formula & space group & system & method & remark & result \\
\hline
β-Ga$_2$O$_3$ & C2/m & lithium-on-gallium substitution adjacent to an iron-on-gallium substitution, charge -2, spin 5/2, on the Ga site with 6 O at a mean 2.00 Å and the Ga site with 6 O at a mean 2.00 Å, about C1 symmetry, nucleus: O with 2 Ga at 1.82 to 1.92 Å and 1 Fe at 2.03 Å, 2.03 Å from the atom with the most spin & DD-PBE0 on HSE06 geometries & - & isotropic ¹⁷O hyperfine constant A$_{iso}$ -12.5 MHz; uniaxial hyperfine constant b of the oxygen-17 nucleus (A∥ = a + 2b) -2.40 MHz; ¹⁷O quadrupole coupling constant 4.49 MHz; ∫(ρ↑ − ρ↓) dV over the atom's Voronoi cell 0.095 electrons \\
tetragonal SrTiO$_3$ & - & silver-on-titanium substitution, charge -1, spin 1, about C1 symmetry, nucleus: O with 1 Ti at 1.84 Å, 1 Ag at 2.09 Å and 3 Sr at 2.57 to 2.77 Å, 2.09 Å from the atom with the most spin, mean of 3 alike & PBEsol on HSE06 geometries & some of the distortion may be the host's own & isotropic ¹⁷O hyperfine constant A$_{iso}$ -33.0 MHz; uniaxial hyperfine constant b of the oxygen-17 nucleus (A∥ = a + 2b) -12.0 MHz; ¹⁷O quadrupole coupling constant -3.55 MHz; ∫(ρ↑ − ρ↓) dV over the atom's Voronoi cell 0.149 electrons \\
HfZrO4 & Pc & Ga on Hf's site next to W on Hf's site, polar orthorhombic phase, Hf and Zr in alternate (001) planes, charge -1, spin 1, about C1 symmetry, nucleus: O with 1 Ga at 2.07 Å, 1 W at 2.17 Å and 2 Zr at 2.17 to 2.31 Å, 2.17 Å from the atom with the most spin & PBEsol on HSE06 geometries & - & isotropic ¹⁷O hyperfine constant A$_{iso}$ -1.88 MHz; uniaxial hyperfine constant b of the oxygen-17 nucleus (A∥ = a + 2b) -2.42 MHz; ¹⁷O quadrupole coupling constant -1.97 MHz; ∫(ρ↑ − ρ↓) dV over the atom's Voronoi cell 0.049 electrons \\
α-Al$_2$O$_3$ & R$\bar{3}$c & zinc-on-aluminum substitution adjacent to a zinc-on-aluminum substitution, charge -1, spin 1/2, about C1 symmetry, nucleus: O with 3 Al at 1.82 to 1.92 Å and 1 Zn at 1.95 Å, 2.65 Å from the atom with the most spin & PBEsol on HSE06 geometries & HSE06, which gave the structure, may spread the hole too far & isotropic ¹⁷O hyperfine constant A$_{iso}$ -2.62 MHz; uniaxial hyperfine constant b of the oxygen-17 nucleus (A∥ = a + 2b) -3.79 MHz; ¹⁷O quadrupole coupling constant 2.13 MHz; ∫(ρ↑ − ρ↓) dV over the atom's Voronoi cell 0.021 electrons \\
monoclinic HfO$_2$ & P2$_1$/c & titanium-on-hafnium substitution adjacent to a sulfur-on-oxygen substitution, charge -2, spin 1, on the O site with 3 Hf at a mean 2.08 Å, about C1 symmetry, nucleus: O with 2 Hf at 1.99 to 2.03 Å and 1 Ti at 2.19 Å, 2.19 Å from the atom with the most spin & DD-PBE0 on HSE06 geometries & - & isotropic ¹⁷O hyperfine constant A$_{iso}$ 1.94 MHz; uniaxial hyperfine constant b of the oxygen-17 nucleus (A∥ = a + 2b) -0.55 MHz; ¹⁷O quadrupole coupling constant 1.17 MHz; ∫(ρ↑ − ρ↓) dV over the atom's Voronoi cell 0.034 electrons \\
HfSiO4 & I41/amd & Al on Si's site next to P on Si's site, charge +1, spin 1/2, about Cs symmetry, nucleus: O with 1 Al at 1.81 Å and 2 Hf at 2.20 to 2.33 Å, with the most spin & r²SCAN on HSE06 geometries & in a test radical the isotropic part was over 25% off the all-electron value & isotropic ¹⁷O hyperfine constant A$_{iso}$ -81.8 MHz; uniaxial hyperfine constant b of the oxygen-17 nucleus (A∥ = a + 2b) -103 MHz \\
monoclinic ZrO$_2$ & - & platinum-on-zirconium substitution, charge -1, spin 1/2, about C1 symmetry, nucleus: O with 3 Zr at 2.08 to 2.19 Å and 1 Pt at 2.29 Å, 2.29 Å from the atom with the most spin & DD-PBE0 on HSE06 geometries & this charge is never the stable one & isotropic ¹⁷O hyperfine constant A$_{iso}$ -94.4 MHz; uniaxial hyperfine constant b of the oxygen-17 nucleus (A∥ = a + 2b) -16.3 MHz; ¹⁷O quadrupole coupling constant -2.45 MHz; ∫(ρ↑ − ρ↓) dV over the atom's Voronoi cell 0.113 electrons \\
α-quartz GeO2 & P3121 & Ti on Ge's site, charge +1, spin 1/2, about C1 symmetry, nucleus: O with 1 Ge at 1.76 Å and 1 Ti at 1.76 Å, 2.88 Å from the atom with the most spin & PBEsol on HSE06 geometries & a lower, rearranged state exists & isotropic ¹⁷O hyperfine constant A$_{iso}$ -2.23 MHz; uniaxial hyperfine constant b of the oxygen-17 nucleus (A∥ = a + 2b) -8.04 MHz; ¹⁷O quadrupole coupling constant -4.47 MHz; ∫(ρ↑ − ρ↓) dV over the atom's Voronoi cell 0.052 electrons \\
α-quartz SiO$_2$ & - & zirconium-on-silicon substitution adjacent to a carbon-on-oxygen substitution, charge +1, spin 1/2, about C1 symmetry, nucleus: O with 1 Si at 1.61 Å and 1 Zr at 1.93 Å, 2.8 Å from the atom with the most spin & DD-PBE0 on HSE06 geometries & a lower, rearranged state exists & isotropic ¹⁷O hyperfine constant A$_{iso}$ -9.06 MHz; uniaxial hyperfine constant b of the oxygen-17 nucleus (A∥ = a + 2b) -4.50 MHz; ¹⁷O quadrupole coupling constant -3.08 MHz; ∫(ρ↑ − ρ↓) dV over the atom's Voronoi cell 0.032 electrons \\
A-La$_2$O$_3$ & - & oxygen-site vacancy adjacent to a silicon-on-lanthanum substitution, charge +2, spin 1/2, on the O site with 6 La at a mean 2.73 Å, about Cs symmetry, nucleus: O with 4 La at 2.35 to 2.45 Å, 2.35 Å from the atom with the most spin & DD-PBE0 on HSE06 geometries & - & isotropic ¹⁷O hyperfine constant A$_{iso}$ -6.48 MHz; uniaxial hyperfine constant b of the oxygen-17 nucleus (A∥ = a + 2b) -0.93 MHz; ¹⁷O quadrupole coupling constant -0.77 MHz; ∫(ρ↑ − ρ↓) dV over the atom's Voronoi cell 0.008 electrons \\
InGaZnO4 & P2/m & Mn on Ga's site, Ga and Zn ordered in rows, charge -1, spin 5/2, about Cs symmetry, nucleus: O with 1 Mn at 2.08 Å and 3 In at 2.15 to 2.18 Å, 2.08 Å from the atom with the most spin & HSE06 hybrid DFT & - & isotropic ¹⁷O hyperfine constant A$_{iso}$ -7.97 MHz; uniaxial hyperfine constant b of the oxygen-17 nucleus (A∥ = a + 2b) -0.79 MHz; ¹⁷O quadrupole coupling constant 1.23 MHz; quadrupole asymmetry parameter 0.25; ∫(ρ↑ − ρ↓) dV over the atom's Voronoi cell 0.059 electrons; atomic s spin population ρ$_s$ (PAW sphere) 0.004 electrons \\
cubic Y$_2$O$_3$ & Ia$\bar{3}$ & germanium-on-yttrium substitution adjacent to a calcium-on-yttrium substitution, charge +2, spin 1, on the Y site with 6 O at a mean 2.28 Å and the Y site with 6 O at a mean 2.28 Å, about C1 symmetry, nucleus: O with 2 Y at 2.24 to 2.29 Å and 1 Ca at 2.38 Å, with the most spin & HSE06 hybrid DFT & - & isotropic ¹⁷O hyperfine constant A$_{iso}$ -20.3 MHz; uniaxial hyperfine constant b of the oxygen-17 nucleus (A∥ = a + 2b) -63.0 MHz; ¹⁷O quadrupole coupling constant -15.6 MHz; quadrupole asymmetry parameter 0.06; ∫(ρ↑ − ρ↓) dV over the atom's Voronoi cell 0.867 electrons; atomic s spin population ρ$_s$ (PAW sphere) 0.011 electrons \\